Computed values

Q: What does HSE give for H interstitial near the SiO2–Si(001) interface (7.1 Å into the Si from interface 1, bonded to 2 Si at charge +1, bonded to 1 Si at charge -1) (remark: one site in one model; shallow levels aren't counted; its depth differs with its charge)?
A: The charge state of lowest formation energy with EF at the silicon valence band edge is 1 e and the stable charge state at the Si CBM is -1 e.